compound  case  theory  remark  result
gas-phase reaction TiH4 + H2O → TiH3(OH) + H2  -  ωB97M(2)//PBE0-D3(BJ)  not checked against measurements  ΔH_rxn at 298 K -206.9 kJ mol⁻¹
gas-phase reaction HN(CH3)2 + Si(NH2)4 → NH3 + Si(NH2)3(N(CH3)2)  second reactant: a molecular model of an amino group; surface modeled: silicon nitride  ωB97M-V//ωB97X-D3(BJ)  not checked against measurements  Δ_rH(298 K) 1.8 kJ mol⁻¹; free enthalpy of reaction Δ_rG at 100 °C and 1 bar 5.6 kJ mol⁻¹; free enthalpy of reaction Δ_rG at 200 °C and 1 bar 7.1 kJ mol⁻¹; free enthalpy of reaction Δ_rG at 300 °C and 1 bar 8.7 kJ mol⁻¹; free enthalpy of reaction Δ_rG at 400 °C and 1 bar 10.4 kJ mol⁻¹
gas-phase reaction Nb(OEt)5 → Nb(OH)(OEt)4 + C2H4  -  ωB97M-V//PBE0-D3(BJ)  not checked against measurements  ΔH_rxn at 298 K 61.7 kJ mol⁻¹; Gibbs energy change on reaction at 298 K and 1 bar 12 kJ mol⁻¹; Gibbs energy change on reaction at 500 K and 1 bar -23 kJ mol⁻¹; Gibbs energy change on reaction at 700 K and 1 bar -59 kJ mol⁻¹
gas-phase reaction IrF6 → IrF5 + F  -  r2SCAN+rVV10//PBE0-D3(BJ)  not checked against measurements  Δ_rH(298 K) 366.5 kJ mol⁻¹
the gas-phase ligand exchange AlF3 + BH3 → AlHF2 + BH2F  -  ωB97M-V//ωB97X-D3(BJ)  not checked against measurements  Δ_rH(298 K) 13.1 kJ mol⁻¹; free enthalpy of reaction Δ_rG at 100 °C and 1 bar 5.2 kJ mol⁻¹; free enthalpy of reaction Δ_rG at 200 °C and 1 bar 3.2 kJ mol⁻¹; free enthalpy of reaction Δ_rG at 300 °C and 1 bar 1.3 kJ mol⁻¹; free enthalpy of reaction Δ_rG at 400 °C and 1 bar -0.6 kJ mol⁻¹
gas-phase reaction Ge(OEt)4 + NH3 → Ge(NH2)(OEt)3 + EtOH  -  PBE0-D3(BJ)  not checked against measurements  ΔH_rxn at 298 K 23.7 kJ mol⁻¹; reaction entropy at 298 K and 1 bar 36 J/(mol K)
the gas-phase reaction HfH4 + HF → HfH3F + H2  -  ωB97M-V//PBE0-D3(BJ)  -  ΔH_rxn at 298 K -244.0 kJ mol⁻¹; Gibbs energy change on reaction at 298 K and 1 bar -241 kJ mol⁻¹; Gibbs energy change on reaction at 500 K and 1 bar -240 kJ mol⁻¹; Gibbs energy change on reaction at 700 K and 1 bar -239 kJ mol⁻¹
the gas-phase reaction Al(CH3CH(CH2)CH3)F2 → Al(CH3)F2 + CH3CHCH2  -  ωB97M(2)//PBE0-D3(BJ)  the same calculation in ωB97M-V missed its lab check  Δ_rH(298 K) 81.0 kJ mol⁻¹